Computed values

Be2Si2As3P in C2, for T = 300 K / DFT (r2SCAN) / median free path (heat carriers): 610 nm / median speed (heat carriers): 3.5 km/s / median lifetime (heat carriers): 160 ps